Simulation summary

Q: What does r2SCAN give for Ba2ScGaO5 [Imma]?
A: The average partial charge on barium by Bader partitioning is 1.55 e, the average partial charge on scandium by Bader partitioning is 2.08 e, the average partial charge on gallium by Bader partitioning is 1.87 e and the average partial charge on oxygen by Bader partitioning is -1.41 e.

Task: estimate the r2SCAN+rVV10 result for C6H10CdN4O8S2 [P21/c].
Answer: average partial charge on cadmium by Bader partitioning 1.41 e, average partial charge on carbon by Bader partitioning 0.29 e, average partial charge on oxygen by Bader partitioning -1.37 e, average partial charge on nitrogen by Bader partitioning -0.82 e, average partial charge on hydrogen by Bader partitioning 0.42 e and average partial charge on sulfur by Bader partitioning 3.43 e

Q: What does r2SCAN give for Au12Cu3V [P4/mmm, No. 123]?
A: The average partial charge on vanadium by Bader partitioning is 1.24 e, the average partial charge on copper by Bader partitioning is 0.42 e and the average partial charge on gold by Bader partitioning is -0.21 e.

Q: What does r2SCAN give for ScMnPdPt [Pmmm]?
A: The average partial charge on scandium by Bader partitioning is 1.66 e, the average partial charge on manganese by Bader partitioning is 0.77 e, the average partial charge on palladium by Bader partitioning is -0.95 e and the average partial charge on platinum by Bader partitioning is -1.48 e.

Task: estimate the r2SCAN+rVV10 result for Ba3GeTe4 [Pmn21].
Answer: average partial charge on barium by Bader partitioning 1.41 e, average partial charge on germanium by Bader partitioning 0.48 e and average partial charge on tellurium by Bader partitioning -1.18 e

Q: What does r2SCAN+rVV10 give for HgNaKI4 [P2_1/m, No. 11]?
A: The average partial charge on potassium by Bader partitioning is 0.85 e, the average partial charge on sodium by Bader partitioning is 0.88 e, the average partial charge on mercury by Bader partitioning is 0.42 e and the average partial charge on iodine by Bader partitioning is -0.54 e.

Task: estimate the r2SCAN+rVV10 result for Ag4RbCl7 [Immm, No. 71].
Answer: average partial charge on rubidium by Bader partitioning 0.89 e, average partial charge on silver by Bader partitioning 0.74 e and average partial charge on chlorine by Bader partitioning -0.55 e

Q: What does r2SCAN+U give for PuPoO4 [I4_1/amd, No. 141]?
A: The average partial charge on plutonium by Bader partitioning is 2.52 e, the average partial charge on polonium by Bader partitioning is 2.49 e and the average partial charge on oxygen by Bader partitioning is -1.25 e.

Q: What does r2SCAN give for Ni2La5Ge [I4/mcm, No. 140]?
A: The average partial charge on lanthanum by Bader partitioning is 0.97 e, the average partial charge on nickel by Bader partitioning is -1.47 e and the average partial charge on germanium by Bader partitioning is -1.90 e.

Q: What does r2SCAN give for Al2Ir2Sr [I4/mmm, No. 139]?
A: The average partial charge on strontium by Bader partitioning is 1.39 e, the average partial charge on iridium by Bader partitioning is -2.63 e and the average partial charge on aluminum by Bader partitioning is 1.93 e.

Q: What does r2SCAN+rVV10 give for CsHI4 [P-1, No. 2]?
A: The average partial charge on cesium by Bader partitioning is 0.84 e, the average partial charge on hydrogen by Bader partitioning is 0.01 e and the average partial charge on iodine by Bader partitioning is -0.21 e.

Q: What does r2SCAN+rVV10 give for C18H16N2 [P2_1/c, No. 14]?
A: The average partial charge on carbon by Bader partitioning is 0.10 e, the average partial charge on hydrogen by Bader partitioning is 0.05 e and the average partial charge on nitrogen by Bader partitioning is -1.35 e.